* Sc3Ir2Cu in Cmmm, (100) surface, 9.1 Å film: r²SCAN+SOC WF 3.70 eV
* tetragonal AgSn$_4$Sb$_5$(110) in I4/mmm, #139, d$_{slab}$ = 12.0 Å: r²SCAN WF 4.58 eV
* TaSnPt2Se8 in Pm, sheet, 1 layer: LDA WF 5.04 eV
* hexagonal ScZr$_8$(10-10) in P6/mmm, #191, d$_{slab}$ = 22.3 Å: HSE06 WF 4.28 eV